First-principles data

SiCl₃ in R3̄; vdW-DF2; elastic stiffness coefficient c33 25.95 GPa; elastic stiffness coefficient c44 1.97 GPa; VRH Poisson's ratio 0.320
Pt₂Cu₂Zn in R3̄m; DFT (PBEsol); elastic stiffness coefficient c33 304.5 GPa; elastic stiffness coefficient c44 47.62 GPa; VRH Poisson's ratio 0.342; polycrystalline longitudinal sound velocity 4.508 km/s; polycrystalline transverse sound velocity 2.210 km/s; Debye characteristic temperature from elastic data 311.1 K
Ti₂Mn₂Pd₂AlGe in P4̄m2; r2SCAN meta-GGA; elastic stiffness coefficient c33 225.5 GPa; elastic stiffness coefficient c44 105.5 GPa; VRH Poisson's ratio 0.349; polycrystalline longitudinal sound velocity 5.871 km/s; polycrystalline transverse sound velocity 2.824 km/s; Debye characteristic temperature from elastic data 395.7 K
Al3N2As in I-4m2; r2SCAN meta-GGA; elastic stiffness coefficient c33 157.3 GPa; elastic stiffness coefficient c44 100.4 GPa; VRH Poisson's ratio 0.280; Vickers hardness predicted by an empirical model 11.10 GPa; polycrystalline longitudinal sound velocity 8.039 km/s; polycrystalline transverse sound velocity 4.443 km/s
KTlCl₂ in R3̄m; N12; elastic stiffness coefficient c33 25.40 GPa; elastic stiffness coefficient c44 11.15 GPa; VRH Poisson's ratio 0.310; polycrystalline longitudinal sound velocity 2.676 km/s; polycrystalline transverse sound velocity 1.404 km/s; Debye characteristic temperature from elastic data 146.7 K
MgHfN₂ in P3m1; DFT-LDA; elastic stiffness coefficient c33 381.1 GPa; elastic stiffness coefficient c44 26.74 GPa; VRH Poisson's ratio 0.337; polycrystalline longitudinal sound velocity 5.958 km/s; polycrystalline transverse sound velocity 2.957 km/s; Debye characteristic temperature from elastic data 431.6 K
LaCdPTe in R-3m; r2SCAN meta-GGA; elastic stiffness coefficient c33 20.77 GPa; elastic stiffness coefficient c44 4.70 GPa; VRH Poisson's ratio 0.269; polycrystalline longitudinal sound velocity 2.631 km/s; polycrystalline transverse sound velocity 1.480 km/s; Debye characteristic temperature from elastic data 155.9 K
SrEu4Ag5 in P4/mmm, on the lattice of SrCa4Ag5; r2SCAN meta-GGA; elastic stiffness coefficient c33 66.52 GPa; elastic stiffness coefficient c44 25.58 GPa; maximum site-projected spin moment 6.988 μ_B; VRH Poisson's ratio 0.328; polycrystalline longitudinal sound velocity 3.083 km/s; polycrystalline transverse sound velocity 1.561 km/s
CaWO₄ in I4₁/a; r2SCAN meta-GGA; elastic stiffness coefficient c33 135.6 GPa; elastic stiffness coefficient c44 34.23 GPa; VRH Poisson's ratio 0.305; polycrystalline longitudinal sound velocity 4.721 km/s; polycrystalline transverse sound velocity 2.501 km/s; Debye characteristic temperature from elastic data 353.2 K [measured: C33 = 128 GPa (single crystal, 293 K), C44 = 34 GPa (single crystal, 293 K), Poisson's ratio = 0.299 (tetragonal, 293 K, Hill average of measured adiabatic single-crystal elastic constants), longitudinal speed of sound = 4.697 km/s (tetragonal, 293 K, Hill average of measured adiabatic single-crystal elastic constants), transverse speed of sound = 2.466 km/s (tetragonal, 293 K, Hill average of measured adiabatic single-crystal elastic constants), Debye temperature = 348.1 K (tetragonal, 295 K, from elastic constants, Hill average of measured adiabatic single-crystal elastic constants)]
InLaAu₂Zn₂ in C2/m; DFT (PBEsol) (remark: doubtful: it relaxed to a cell whose proportions differ from the given one's by over 8%); elastic stiffness coefficient c33 96.25 GPa; elastic stiffness coefficient c44 28.01 GPa; VRH Poisson's ratio 0.353; polycrystalline longitudinal sound velocity 3.474 km/s; polycrystalline transverse sound velocity 1.658 km/s; Debye characteristic temperature from elastic data 203.4 K
Ac₂SeTeF₂ in P3̄m1; HSE06 hybrid DFT; elastic stiffness coefficient c33 106.7 GPa; elastic stiffness coefficient c44 41.42 GPa; VRH Poisson's ratio 0.271; polycrystalline longitudinal sound velocity 4.047 km/s; polycrystalline transverse sound velocity 2.269 km/s; Debye characteristic temperature from elastic data 258.3 K
SrMg₄Ge₃ in P4/mmm; r2SCAN meta-GGA; elastic stiffness coefficient c33 109.6 GPa; elastic stiffness coefficient c44 43.87 GPa; VRH Poisson's ratio 0.183; polycrystalline longitudinal sound velocity 5.464 km/s; polycrystalline transverse sound velocity 3.403 km/s; Debye characteristic temperature from elastic data 394.9 K
RbCdInCl₆ in P312; optPBE-vdW; elastic stiffness coefficient c33 15.31 GPa; elastic stiffness coefficient c44 8.70 GPa; VRH Poisson's ratio 0.335; polycrystalline longitudinal sound velocity 2.964 km/s; polycrystalline transverse sound velocity 1.476 km/s; Debye characteristic temperature from elastic data 156.5 K
MgLi₂SnS₄ in I4̄2m; PBEsol+D3(BJ); elastic stiffness coefficient c33 47.83 GPa; elastic stiffness coefficient c44 20.06 GPa; VRH Poisson's ratio 0.346; polycrystalline longitudinal sound velocity 4.771 km/s; polycrystalline transverse sound velocity 2.312 km/s; Debye characteristic temperature from elastic data 279.4 K
YNiAl₄Ga₂ in R3̄m; DFT (PBEsol); elastic stiffness coefficient c33 128.7 GPa; elastic stiffness coefficient c44 42.69 GPa; VRH Poisson's ratio 0.290; polycrystalline longitudinal sound velocity 5.608 km/s; polycrystalline transverse sound velocity 3.048 km/s; Debye characteristic temperature from elastic data 384.3 K
Nb3Si2 in P4/mbm; SG4; elastic stiffness coefficient c33 307.3 GPa; elastic stiffness coefficient c44 142.5 GPa; VRH Poisson's ratio 0.253; polycrystalline longitudinal sound velocity 7.206 km/s; polycrystalline transverse sound velocity 4.141 km/s; Debye characteristic temperature from elastic data 548.4 K
Rb₃ClBr₂ in P3̄m1; DFT (PBEsol); elastic stiffness coefficient c33 20.52 GPa; elastic stiffness coefficient c44 11.60 GPa; VRH Poisson's ratio 0.285; polycrystalline longitudinal sound velocity 2.740 km/s; polycrystalline transverse sound velocity 1.503 km/s; Debye characteristic temperature from elastic data 148.0 K
Pd₈Li in I4/mmm, in the Pd₈Cu lattice; r2SCAN meta-GGA; elastic stiffness coefficient c33 204.1 GPa; elastic stiffness coefficient c44 79.14 GPa; VRH Poisson's ratio 0.350; polycrystalline longitudinal sound velocity 4.659 km/s; polycrystalline transverse sound velocity 2.237 km/s; Debye characteristic temperature from elastic data 306.5 K
Zr6Ge2N in P-31m; DFT (PBEsol); elastic stiffness coefficient c33 184.7 GPa; elastic stiffness coefficient c44 23.41 GPa; VRH Poisson's ratio 0.386; polycrystalline longitudinal sound velocity 4.577 km/s; polycrystalline transverse sound velocity 1.974 km/s; Debye characteristic temperature from elastic data 245.2 K
Ru₂CuAl₃ in P4/mmm; DFT (PBEsol); elastic stiffness coefficient c33 318.2 GPa; elastic stiffness coefficient c44 106.9 GPa; VRH Poisson's ratio 0.255; polycrystalline longitudinal sound velocity 6.675 km/s; polycrystalline transverse sound velocity 3.828 km/s; Debye characteristic temperature from elastic data 536.6 K
Cu₂TeBr₆ in R3̄; rev-vdW-DF2; elastic stiffness coefficient c33 22.03 GPa; elastic stiffness coefficient c44 5.16 GPa; VRH Poisson's ratio 0.298
AgAlSe₂ in P4₂/m; AM05; elastic stiffness coefficient c33 44.02 GPa; elastic stiffness coefficient c44 1.38 GPa; VRH Poisson's ratio 0.302; polycrystalline longitudinal sound velocity 1.904 km/s; polycrystalline transverse sound velocity 1.013 km/s; Debye characteristic temperature from elastic data 109.1 K
ScIrCoB2 in I-4m2; HSE06 hybrid DFT; elastic stiffness coefficient c33 284.0 GPa; elastic stiffness coefficient c44 123.9 GPa; VRH Poisson's ratio 0.223; polycrystalline longitudinal sound velocity 6.320 km/s; polycrystalline transverse sound velocity 3.775 km/s; Debye characteristic temperature from elastic data 555.8 K
SnTe₃ in P4/nmm; r2SCAN meta-GGA; elastic stiffness coefficient c33 44.62 GPa; elastic stiffness coefficient c44 3.94 GPa; VRH Poisson's ratio 0.376